DFT results

1. Cr4RhPd (F-43m): r²SCAN+SOC orbital moment of Cr for a-axis magnetisation 0.002 μ_B, orbital moment per Cr atom (M ∥ c) 0.005 μ_B